Computed values

a mean-field microkinetic model on optB88-vdW//rev-vdW-DF2 (worse than guessing on published processes) run on thermal ALD of Ru on Ru(0001) from [RuCl2(CO)3]2, then H2O, doses: 10 Pa for 2 s then 100 Pa for 10 s, with 5 s purges (remark: this model missed its lab check; the model has no sink for the precursor's carbon, so any that stays limits growth; no growth of Ru, with solid RuO2 favoured; that may be false, as this functional puts deposition too far uphill) finished: net number of Ru atoms deposited per unit area per cycle at 200 °C = 0.00 atoms/nm²
LC-ωPBE-D3(BJ)/SMD//B3LYP-D4 run on aq. reaction producing SiH₃F + SiF(OH)₃ from HF + Si(OH)₃(SiH₂F), 1 M in pure H2O, no dissociation, no explicit solvent waters (remark: checked against only a few measurements; the continuum hydrates HF too weakly) finished: change in Gibbs energy on reaction at 25 °C = -156.5 kJ mol⁻¹
optB88-vdW//rev-vdW-DF2 run on Rh(cyclo[CH2CHCHCHCHCH])(MeCp) adsorbed on Rh(100) (remark: the same calculation in rev-vdW-DF2 missed its lab check; a bond is so stretched that an adsorbate may be little more than its pieces) finished: ΔEf (vs. Rh(s), CH₄(g), H₂(g)) = 8.89 eV
PBEsol on r2SCAN+rVV10 geometries run on polar Pca2_1 Hf₀.₅Zr₀.₅O₂(001) slab between the Ti faces of two TiN(111) electrodes shorted together, 8 cation planes thick, ordered alloy, rock-salt TiN strained to fit the film, abrupt single-domain model, polarization counted from cubic fluorite, with V in place of all the outermost cations and 1/2 O added for each outermost cation at its top interface, polarized toward the top interface (remark: not checked against measurements; sensitive to spin; the reference film became distorted at an interface) finished: change in electron barrier height at the top interface relative to the stoichiometric interface = 1.34 eV